{"compound": "tetragonal AlAsO4", "space_group": "I-4, no. 82", "system": "neutral O vacancy, O-rich", "method": "r²SCAN", "ΔE_f [eV]": 3.3}